DFT results

With HSE06, we obtain for the Mg₃HfNi₄ (1 1 0) surface (P4/mmm, #123) (d_slab = 10.9 Å) a density of states within about 0.2 eV of the Fermi energy of 0.438 states/eV per atom.